DFT results

Crystal, Space group, Functional, Specific surface energy [J m⁻²]
monoclinic disilver dimolybdate(010) slab, -, DFT (r2SCAN), 0.41
PdSi15B8P8(22-3) slab, "C2, monoclinic", DFT (r2SCAN), 1.49